Cu₂MgGeTe₄(001) slab (I4̄2m), terminated by a half layer of Cu, with 2 Te beneath, from the bulk band edges by r2SCAN+rVV10 → ionization energy 4.73 eV
RbH2PO2 (Pnma), F on O's site by DD-RSH-CAM → transition level above valence band (+1/-1) 6.10 eV, transition level below conduction band (+1/-1) 3.66 eV